Cd3Sb2O6 (Pbam, no. 55), (110) face / r2SCAN meta-GGA / γ_surf: 0.42 J/m^2
Sc2Os (Pnma, no. 62), (011) face / r2SCAN meta-GGA / vacuum work function: 3.06 eV
Ti3CrC4 (R-3m, no. 166) / r2SCAN meta-GGA / maximum local magnetic moment: 1.55 μ_B / volume magnetization μ0M: 0.00 T / magnitude of the spin polarisation P at the Fermi energy: 0.00 % / energy of the lowest non-ferromagnetic order relative to the ferromagnetic state: -9.2 meV per magnetic atom
Yb6Nb13C18 (R-3m, no. 166) / r2SCAN meta-GGA / V/N: 12.4 Å³ per atom
TaAs (I4_1md, no. 109) / r2SCAN meta-GGA / V/N: 17.3 Å³ per atom
CsAlTe2 (I-42d), (211) surface / r2SCAN+rVV10 / γ_surf: 0.39 J/m^2
LaNbO4 (I41/a), (001) surface, against: InP / HSE06, as a correction to r2SCAN / HSE06 depth of the valence band maximum below the vacuum level: 8.07 eV / HSE06 electron affinity: 2.30 eV
Hg2Mo3I8 (P-1, no. 2) / r2SCAN+rVV10 / bulk modulus B: 15 GPa
LaCuTe2 (P2_1/c, no. 14) / an optimally tuned hybrid (PBE-based) / optimally tuned short-range exact-exchange fraction: 29.1 % / Wannier function spread (tuning orbital): 3.70 Å²
HfTa2O7 (Ima2, no. 46) / HSE06 hybrid DFT / calculated band gap Eg: 4.46 eV
Dy6HgSi2 (Immm) / r2SCAN+rVV10 / bulk modulus B: 67 GPa
PbMn13SeS13 (R3) / HSE06 hybrid DFT / energy of the lowest non-ferromagnetic order relative to the ferromagnetic state: -59 meV per magnetic atom